Computed values

- model SiOCH: methylated a-SiO2, 2.8 Si-CH3 nm⁻², 1.4 OH nm⁻², reaction O-H* + HfCp(OMe)3 → O-Hf(C5H5)(OMe)2* + MeOH (HfCp(OMe)3 = (cyclopentadienyl)trimethoxohafnium), at a gas pressure of 10 Pa, in a 1.45 nm² simulation cell: transition-state theory on rev-vdW-DF2//r2SCAN+rVV10 (remark: this method missed its lab check on sticking probabilities; one patch of a glass that a learned potential made; the slab may have a lower form) base-10 logarithm of the per-site net rate in s⁻¹ at 150 °C, assuming no competing reactions 3.4, base-10 logarithm of the per-site net rate in s⁻¹ at 250 °C, assuming no competing reactions 1.9, base-10 logarithm of the per-site net rate in s⁻¹ at 350 °C, assuming no competing reactions 0.9, base-10 logarithm of the per-site net rate in s⁻¹ at 450 °C, assuming no competing reactions 0.1